Computed values

DFT-LDA run on TaWS2Te2 (Cm), 2D sheet, 1-layer-thick film finished: density of states within about 0.2 eV of the Fermi level = 0.680 states/eV per atom
GGA-PBE run on Ta2NbN3 (Amm2), (010)-oriented surface, 5.9 Å slab (remark: doubtful: it includes the strain energy of another functional's geometry) finished: surface energy = 3.0 J/m²